| Formula | Case | Theory | Remark | Film resistivity ρ at t = 5 nm, T = 295 K [μΩ-cm] | Film resistivity ρ at t = 10 nm, T = 295 K [μΩ-cm] | Film resistivity ρ at t = 20 nm, T = 295 K [μΩ-cm] | Film resistivity ρ at t = 50 nm, T = 295 K [μΩ-cm] |
|---|---|---|---|---|---|---|---|
| CrB-type AlZr | orientation-averaged, single crystal, diffuse surface scattering (p = 0) | r²SCAN + a Boltzmann size-effect model | not checked against measurements; its bulk resistivity comes from a calculation that missed its lab check | 54.5 | 45.2 | 40.5 | 38.0 |
| δ-Al3Pd2 | orientation-averaged, single crystal, diffuse surface scattering (p = 0) | PBEsol + a Boltzmann size-effect model | not checked against measurements; its bulk resistivity comes from a calculation that missed its lab check | 19.4 | 13.4 | 9.98 | 7.75 |